When an N atom (bonded to 2 C and Zr, and to Si of the surface) of intact adsorbed Zr(NMe2)4 on F-terminated α-cristobalite SiO2(101) (4.9 F/nm²) (surface concentration Γ = 0.61 nm⁻²) is calculated with PBEsol ΔSCF on r²SCAN+rVV10 geometries (remark: not checked against measurements; at best metastable, as a reacted form is lower), the N 1s XPS chemical shift referenced to nitrogen bonded to 2 C and Zr in gaseous tetrakis(dimethylamido)zirconium(IV) is 2.31 eV. When m-HfO2 in P21/c with Se replacing anions on 3.12% of anion sites (fully relaxed Hf32O62Se2 supercell) is calculated with r2SCAN (remark: not checked against measurements), the short lattice constant of the pseudocubic cell is 5.146 Å, the intermediate axis length of the pseudocubic unit cell is 5.255 Å and the longest pseudocubic axis is 5.259 Å. We ran r²SCAN molecular dynamics on the recoil ejection of TiO from the surface of initially bare TiN(100), with N replaced by O at 11.2 per nm² (kick along the outward normal to the group TiO as a whole with ligands that it shared with its neighbours, which has 4 Ti-O and 3 O-Ti bonds to the surface and whose Ti lies 0.88 Å below the highest atom, 0.71 nm² cell at 0 K, one trajectory after a recoil of 7.328 eV, the departing fragment being the kicked atoms with any ligands that hung on them, less any that have broken away) and found that its decelerating force on the departing fragment at 12.82 fs is 3.61 eV/Å, its decelerating force on the departing fragment at 25.28 fs is 3.71 eV/Å, its decelerating force on the departing fragment at 41.71 fs is 3.05 eV/Å, its decelerating force on the departing fragment at 63.97 fs is 3.45 eV/Å, its decelerating force on the departing fragment at 111.15 fs is 0.05 eV/Å and its decelerating force on the departing fragment at 167.29 fs is -0.46 eV/Å. We ran r²SCAN on HSE06 geometries on a Ti–P defect pair (Ti_Hf–P_Si) in zircon-type hafnium orthosilicate (charge -2, spin 1/2, about C1 symmetry, nucleus: Ti with 7 O at 2.05 to 2.55 Å, part of the defect and with the most spin) (remark: not checked against measurements) and found that its ⁴⁷Ti QCC is -40.4 MHz. When an O–Ca defect pair (O_N–Ca_Al) in aluminum nitride (AlN) (+1 charge state, S = 1/2, symmetry close to C1) is calculated with HSE06, the net spin magnetization summed over all Al sites is 0.00 electrons, the net spin magnetization summed over all Ca sites is 0.05 electrons, the net spin magnetization summed over all N sites is 0.95 electrons and the net spin magnetization summed over all O sites is 0.00 electrons. When the band of the bend of SiH bonded to three Ru (the higher in wavenumber of 2 such; one mode per cell) at the reacting site after the step SiH3(NiPr2) → SiH3* + NiPr2* on Ru(0001) with no preadsorbed species (supercell cross-section 1.0 nm²) is calculated with rev-vdW-DF2 (remark: such values missed their lab check in r2SCAN+rVV10; the product may have lower forms), the vibrational frequency in the harmonic approximation is 579 cm⁻¹. When a Cr dopant on a Si site (Cr_Si) in 3C-silicon carbide (3C polytype, charge +1, spin 1/2, about D2d symmetry, nucleus: Si with 4 C at 1.88 to 1.89 Å, 4.36 Å from the atom with the most spin, mean of 4 alike) is calculated with HSE06, the Voronoi spin population of the atom is 0.000 electrons. When a surface O atom (bonded to 3 Hf; 4.7 Å below the adsorbate-free surface's top heavy atom; one of 2 alike) beside intact adsorbed TaCl5 on fluorinated monoclinic HfO2(-111), with 18.3 F per nm² (coverage 0.76 per nm²) is calculated with r²SCAN ΔSCF on r²SCAN+rVV10 geometries (remark: its lab check passed, but had no case like this; the surface is metastable, as it has a lower form; partly dissociated, with a bond stretched by over 18%; a bond of the surface opens), the binding energy Eb of the oxygen 1s level with respect to the vacuum level of the surface without adsorbates (calibrated to one measured line) is 537.39 eV, the ΔEB(O 1s) relative to the substrate line is -0.45 eV, the initial-state term of ΔEB(O 1s) relative to the substrate line is -0.33 eV and the final-state contribution to the O 1s core-level shift relative to the substrate peak is -0.12 eV. We ran rev-vdW-DF2 on the H_Si defect 0.7 Å beneath the Si/Ti-terminated (210) surface of TiSi (axes b < c < a, H sits at the side of the vacancy, whose formation is included) and found that its vertical position of H above the clean surface's outermost atoms is 0.02 Å, its off-center displacement of H is 1.27 Å, its distance from the hydrogen atom to its nearest titanium neighbor is 1.87 Å, its Bader charge on H is -0.59 e and its Δr_max (host atoms) is 0.13 Å. When the reaction Si-CH3 + CH3OH → Si-OCH3 + CH4 of one molecule with one Si-CH3 bond in amorphous carbon-doped silicon oxide (SiCOH) with a methyl/Si molar ratio of one third (represented by Si30C10O55H30) (scission of one 1.84 Å bond chosen for its low-lying transition state, with 3 O and 1 C around the attacked silicon and 3 H and 1 Si around the leaving carbon, whose other bonds lie 110°, 111° and 112° from it) is calculated with PBE0-D3(BJ) on r²SCAN+rVV10 geometries (remark: the same calculation in r2SCAN+rVV10 missed its lab check on reaction energies; the glass is a bond-switching model), the E_products − E_reactants (free molecule and empty glass as reactants, byproduct removed to the gas phase) is -1.25 eV. We ran rev-vdW-DF2 on SiH2I2(ads) → SiH2I(ads) + I(ads) on Me-amd-precovered (1.9 nm⁻²) Ni/Si-terminated NiSi(111) (1.54 nm² cell, Me-amd: N,N'-dimethylacetamidinate) (remark: the saddle has no imaginary mode on a rigid slab; the layer rearranges into a higher form than its reference, and a lower one may exist; the search may have missed a lower arrangement of the layer; the barrier may be too low, as DFT didn't follow the whole path) and found that its dTS(I-Si), breaking bond is 2.73 Å and its net Bader charge of the adsorbate at the transition state is -0.77 e. When the removal of one surface atom as SrBr2(g) on Br-substituted SrO-terminated tetragonal SrTiO3(001), initially bare, with 5.0 O per nm² each swapped for 2 Br (1.21 nm^2 surface supercell) is calculated with r²SCAN+rVV10 (remark: not checked against measurements; a rebuilt layer, which a real surface needn't reach; an upper bound), the E_rem, lowest value among the sites found, any ligands sourced from the surface is 3.40 eV. When the aqueous cleavage of the Si-N bond of Si(NH2)2(OH)-NHSiH3 (a cluster model of silicon nitride) by HF (2 further explicit waters, etchant at 1 mol/L, associative path) is calculated with PBE0-D3(BJ)/SMD//B3LYP-D4 (remark: this method missed its lab check; in ωB97M-V/SMD it lies below a neighboring minimum, so is no barrier from that side), the G(TS2) − G(separated reactants) for H transfer at 25 °C is -6.5 kJ mol⁻¹, the free energy of the third activated complex (H transfer) relative to the sum of the individual reactant free energies at 25 °C is -13.9 kJ mol⁻¹ and the ΔG(TS5) vs. separated reactants (H transfer, 25 °C) is -19.6 kJ mol⁻¹. When an In atom (with a share of the trapped electrons; neighbours O at 2.10, 2.18, 2.29, 2.35 and 2.39 Å; nearest metal In at 2.79 Å; 2.73 Å from the defect) at interstitial H (charge -1; as a hydroxyl; nearest metals Ga at 2.3 Å, Ga at 2.6 Å, In at 2.6 Å, Ga at 2.7 Å and In at 2.7 Å) in amorphous indium gallium oxide with an atomic In:Ga ratio of 1:1 is calculated with r²SCAN ΔSCF (remark: not checked against measurements; a learned potential made the glass; metals trap two of the electrons, and in HSE06 such forms are almost never as stable as charge +1; includes a lasting rearrangement of the glass; without the cell's charged background, about 0.2 eV higher per unit of positive charge), the In 3d binding energy relative to the average for indium in the defect-free film is -0.30 eV. When a Mo dopant on a Ti site (Mo_Ti) in rutile titania (P4_2/mnm) (charge +2, atom: Ti with 6 O at 1.87 to 2.12 Å, 3.6 Å from the defect) is calculated with r2SCAN, the ground-state Bader charge of Ti is 2.33 e and the defect-induced change in the Bader charge on titanium is -0.01 e. When an O atom (bonded to 1 In, 1 Ga and 2 Zn; 2.13 Å from the defect) at an O vacancy holding two H (charge +2; as one H on metal and a hydroxyl; the missing O was bonded to 4 Zn; nearest metals Zn at 1.9 Å, Zn at 1.9 Å, Zn at 2.0 Å, Zn at 2.0 Å and Ga at 3.6 Å) in amorphous mixed oxide of indium, gallium and zinc in the atomic proportions 5:1:6 is calculated with r2SCAN (remark: not checked against measurements; a learned potential made the glass; without the cell's charged background, about 0.2 eV higher per unit of positive charge; with the core hole its sign may differ), the initial-state O 1s core-level binding energy shift relative to the O average in the defect-free film is 0.59 eV and the change in the atom's initial-state O 1s binding energy on introducing the defect is 0.14 eV. When rock salt-type GaN:Zn,Sn (4.17% Zn, 4.17% Sn, relative to all cations) (cell and ions relaxed to zero stress, single Ga44Zn2Sn2N48 SQS cell) is calculated with PBEsol (remark: not checked against measurements), the lattice parameter a is 4.243 Å. When atomic H on CH3-precovered (7.9 nm⁻²) Al/Rh-terminated RhAl(110) (cell cross-section 1.01 nm^2) is calculated with r²SCAN+rVV10//rev-vdW-DF2 (remark: the same calculation in rev-vdW-DF2 missed its lab check on clean surfaces), the energy of formation from H2(g) is -0.40 eV and the adsorption energy relative to that on the clean surface (positive = destabilized) is 0.20 eV. When InGaZnO4 in the R3m structure with 11.1% Ce occupancy of the In positions (dopant density 1.4×10²¹ cm⁻³) (crystalline, Ga and Zn in distinct layers, ordered neutral dopants, lattice constants fixed at pristine r2SCAN values, SOC neglected) is calculated with LAK on r²SCAN geometries (remark: not checked against measurements; one dopant per cell can't show mixed charge states; dopant states pin the Fermi level, so the carrier count is an estimate), the number of free electrons donated by each dopant atom is 0.31. We ran r2SCAN on an Au dopant on a Si site (Au_Si) in zinc-blende Si0.5Ge0.5 (ordered compound, not a random alloy, M_tot(q = -1) = 0 μB, M_tot(q = -2) = 1 μB) (remark: the spin is unsure; the same atoms are lower as another defect; one charge would lose its carrier to a band; such energies were too low in their lab check) and found that its optical ionization energy (vertical) for electron detrapping from charge -2 is 0.06 eV and its vertical emission energy for recombination of a valence band hole with the defect in charge state -2 is 0.71 eV. We ran r2SCAN on an interstitial N atom (N_i) in m-zirconium dioxide (net spin moment: 0 μB for charge +5, 1 μB for charge +4, metastable defect configuration for charge +5) (remark: one charge is never the lowest (negative U); an unsure charge correction; one charge would lose its carrier to a band; the host itself traps this carrier about as well; this method missed its lab check) and found that its (5+/4+) thermodynamic transition level above the valence band edge is -0.29 eV and its (5+/4+) thermodynamic transition level below the conduction band edge is 4.44 eV. When a freestanding 2.94-nm-thick (100)-oriented thin film of cobalt (Co) (Fm-3m) (17-layer slab) is calculated with PBEsol (remark: this method missed its lab check on elements' work functions), the work function is 4.78 eV. When the product complex of the gas-phase ligand exchange GeCl4 + In(CH3)3 → GeCl3CH3 + In(CH3)2Cl (singlet) is calculated with PW6B95-D3(BJ)//ωB97X-D3(BJ) (remark: not checked against measurements), the enthalpy at 298 K with respect to the infinitely separated reactants is -148.4 kJ mol⁻¹. We ran ωB97M-V/SMD//B3LYP-D4 on the cleavage of the Si–Cl bond in the Si(SiH3)3–Cl cluster model of halogen-etched silicon by HF2⁻ in aqueous solution (microsolvated by 3 extra waters, 1 mol/L etchant, associative route) (remark: this method missed its lab check; no saddle was found, so a constrained structure stands in for it) and found that its relative free energy of TS2 at 25 °C (Si-Cl cleavage, separated reactants taken as zero) is -12.4 kJ mol⁻¹.